Within DFT (r2SCAN), the Ge_Al-Be_Al complex in wurtzite AlN (in its lowest form at each charge) (remark: not checked against measurements) is found to have a relaxation volume in charge state 0 of -3.9 Å³, a strain derivative of the formation energy in charge state 0 under tensile biaxial strain in the (001) plane of 84 meV/%, a lowest slope of formation energy vs. tensile strain among defect orientations, uniaxial stress along [100], charge 0 of 28 meV/% and a strain derivative of the defect formation energy for uniaxial stress along [100] (tensile strain positive), charge state 0, maximum over defect orientations of 33 meV/%.

Within RPBE on r2SCAN geometries, vacancy-assisted cadmium migration in CoSi2 [Fm-3m, no. 225] (on Si's site, paired with a vacancy of Si) (remark: not checked against measurements; a structure wasn't relaxed in its final electronic state; activation energies built on it missed their lab check) is found to have an activation energy for migration in three dimensions of 1.65 eV and a highest transition-state energy among the impurity hops, referenced to the ground-state impurity–vacancy complex of 1.65 eV.

The etch step (*Si)(*SiF)SiF2 + F(g) → (*SiF)SiF3 + *Si• (F• breaking the Si-Si back bond; once the site has reacted with 1 F2) on F-terminated Si(110) (one F per surface Si atom) (1.25 nm² cell) was studied in RPBE//r2SCAN+rVV10 (remark: not checked against measurements), where its ΔE (separated reactants → product) equals -3.88 eV and its product energy relative to the separated reactants at the best site found equals -4.78 eV.

The F_O-B_Mg complex in periclase (MgO) (charge +1, spin 1/2, about Cs symmetry, nucleus: O with 6 Mg at 2.10 to 2.12 Å, 3.0 Å from the atom with the most spin) was studied in PBEsol on HSE06 geometries, where its ¹⁷O isotropic hyperfine coupling constant equals -14.8 MHz, its uniaxial hyperfine constant b of the oxygen-17 nucleus (A∥ = a + 2b) equals -0.40 MHz, its oxygen-17 quadrupole coupling constant (QCC) equals 0.34 MHz and its spin density integrated over the atom's Voronoi cell equals 0.004 electrons.

Within rev-vdW-DF2, the band of the Si-N stretch of NH2 bonded to Si (3 modes per cell) at the reacting site before the step N-H* + Si(nPr)(OMe)3 → N-Si(nPr)(OMe)2* + MeOH on β-Si3N4(0001) surface terminated with 6.0 NH2 and 6.0 NH per nm² (1.5 nm² cell) (remark: not checked against measurements) is found to have an integrated IR absorption intensity per cell, polarised along the surface normal of 62 km/mol.

the reaction MoO2(acac)2* + O* → MoO2(CH3C(O)CHC(CH2)O)(acac)* + OH* on Mo(321) (acac: acetylacetonate) was studied in harmonic transition-state theory on RPBE//rev-vdW-DF2 (remark: the barrier may be far too high, as the path may not begin at the reactant's lowest pose), where its base-10 logarithm of the per-site forward rate constant in s⁻¹ at 200 °C and unit coverages equals -9.4, its base-10 logarithm of the per-site forward rate constant in s⁻¹ at 300 °C and unit coverages equals -5.8, its base-10 logarithm of the per-site forward rate constant in s⁻¹ at 400 °C and unit coverages equals -3.2 and its 300 °C reverse rate constant per site at unit coverages, log10(k/s⁻¹) equals -4.8.

Within LC-ωPBE-D3(BJ)/SMD//B3LYP-D4, the breaking of the Si-N bond of Si(OSiH3)3-NHSiH3 by HF together with HCl in water (silicon oxynitride cluster model) (3 further explicit waters, etchant at 1 mol/L, its parts already together, associative path) (remark: this method missed its lab check; ωB97M-V's Si-N barriers are far below those from measured etch rates) is found to have a ΔG‡(25 °C, largest rise from reactants or any earlier minimum) of 36.8 kJ mol⁻¹ and a log10 k (Eyring, per bond, k in s⁻¹, 25 °C, 1 M preassociated etchant) of 6.4.

Within PBEsol ΔSCF on r2SCAN geometries, an added Cl atom (bonded to 5 Ti at 2.31 to 2.40 Å; 0.8 Å into the electrode from the electrode's outer plane) at Cl on C's site (0.8 Å into the electrode from the electrode's outer plane) in a stack of monoclinic HfO2(001) between Ti3AlC(001) electrodes (remark: atoms' shifts narrowly missed their lab check; one small model of the interface; includes a wider rearrangement of the stack; the stack's own moments are left out) is found to have a Cl 2p3/2 CEBE (zero at EF, scale calibrated to one measured line) of 200.77 eV.

The reaction O-H* + AlH3(NMe3) → O-AlH2(NMe3)* + H2 (first ligand exchange) on low-cristobalite SiO2(101) carrying 4.9 single (Q³) SiOH groups per 100 Å² (1.63 nm² cell) was studied in HSE06-D3(BJ)//r2SCAN+rVV10, where its theoretical E_gap (thin slab, incl. surface states, before reaction) equals 7.75 eV, its E_HOMO − E_vac of the slab before the reaction step equals -9.19 eV, its slab LUMO energy relative to vacuum before the reaction step equals -1.44 eV, its theoretical energy gap of the reacted thin slab including surface states once any gaseous product has left equals 6.71 eV, its E_HOMO − E_vac of the slab after the reaction step with any gaseous product removed equals -7.56 eV and its energy of the slab's lowest unoccupied state relative to the vacuum level after reaction and removal of any gas-phase product equals -0.85 eV.

An O atom (bonded to 2 In and 1 Ga; 3.97 Å from the defect) at an O vacancy (charge 0; the missing O was bonded to 4 In; nearest metals In at 1.8 Å, In at 2.1 Å, In at 2.3 Å, In at 2.7 Å and Ga at 3.7 Å) in amorphous In-Ga mixed oxide with a molar In-to-Ga ratio of 2:1 was studied in DFT (r2SCAN) (remark: not checked against measurements; a learned potential made the glass; with the core hole its sign may differ), where its O 1s binding energy shift in the initial-state approximation, relative to the O mean in the pristine film equals -0.50 eV and its O 1s BE shift (initial state only, same atom, defective minus pristine) equals -0.04 eV.

Within PW6B95-D3(BJ) on a saddle from the learned potential OrbMol-v2, the oxidative addition Ru(tmm)(CO)2(g) + PH3(g) → RuH(PH2)(tmm)(CO)2(g) (tmm: trimethylenemethane) (remark: not checked against measurements; DFT didn't confirm this saddle) is found to have a relative electronic energy of the TS, triplet path, referenced to infinitely separated reactants of 108.1 kJ mol⁻¹.

Within DFT (r2SCAN), the point defect As_O in monoclinic ZrO2 [P21/c, no. 14] (on the O site with 4 Zr neighbours at a mean 2.21 Å, net spin 0 μB at charge +3 and 1 μB at charge +2, in a metastable form at charge +2) (remark: it has rearranged away from the named sites; one charge is never the lowest (negative U); from an extrapolated curve; such values missed their lab check) is found to have an energy released on relaxing charge state +2 from the equilibrium geometry of charge state +3 to its own of 0.63 eV and a Huang–Rhys factor in charge state +2, starting from the geometry of charge state +3 of 14.

the reaction TiCpCl3* → TiCpCl2* + Cl* on Al-terminated γ-TiAl(110) precovered with 7.3 CH3 per nm² (1.37 nm² cell) was studied in harmonic transition-state theory on RPBE//rev-vdW-DF2 (remark: the surface itself rearranges; may include the slab's own magnetism; the layer rearranges into a lower form than its reference; counts from the reactant's rearranged layer; may be too fast, as any rise to the separated fragments isn't counted; the reactant is unbound in this method, so this means little), where its decadic logarithm of the forward rate coefficient in s⁻¹ at 200 °C equals -5.6, its decadic logarithm of the forward rate coefficient in s⁻¹ at 300 °C equals -2.6 and its decadic logarithm of the forward rate coefficient in s⁻¹ at 400 °C equals -0.4.

Within r2SCAN on r2SCAN+rVV10 geometries, one He atom in amorphous Y2Si2O7 (at one cell's bottleneck, in a ring of 3 Y, 3 Si and 6 O atoms, centred 1.92 Å from the nearest atom of the undisturbed glass, closest contact He to O 2.19 Å) (remark: not checked against measurements; a learned potential made the glass) is found to have an ETS − E_gas for permeation (TS: highest point of the easiest path through the glass, gas: free-gas reference state) of 0.87 eV and an ETS − E_min for diffusion (TS: highest point of the easiest path through the glass, min: lowest-energy site) of 0.77 eV.

Within ωB97X-D3(BJ), the reactant complex of the gas-phase ligand exchange Sn(N(CH3)2)4 + AlCl3 → Sn(N(CH3)2)3Cl + Al(N(CH3)2)Cl2 (singlet) is found to have an Al–N separation for the bond created by the reaction of 1.94 Å and a Mayer bond order for the aluminum–nitrogen bond established in the course of the reaction of 0.66.

the aqueous reaction HOOCCOOH + Ti(OH)3(OTi(OH)3) → Ti(OH)3(OC(O)(C(O)(OH))) + Ti(OH)4 (undissociated molecules at 1 mol/L in pure water, no explicit solvent) was studied in PBE0-D3(BJ)/SMD//B3LYP-D4 (remark: checked against only a few measurements), where its ΔrG(25 °C) equals 10.1 kJ mol⁻¹.